Calculated properties

Task: estimate the r2SCAN+U result for La2Mo3O12 (C2/c) (temperature: 900, carriers: electrons, doping: 19).
Answer: effective polar phonon energy 47 meV and longitudinal modulus C$_L$ as entered in AMSET 98 GPa